DFT results

Q: What does r2SCAN+rVV10 give for Ca adatom on porous free-standing graphene lacking one six-atom ring, with 6 in-plane N atoms taking the place of the rim atoms (at the site where it adsorbs) (remark: the spin state depends on the k-mesh)?
A: The Hirshfeld moment of Ca is 0.01 μB and the net spin moment is 0.61 μB.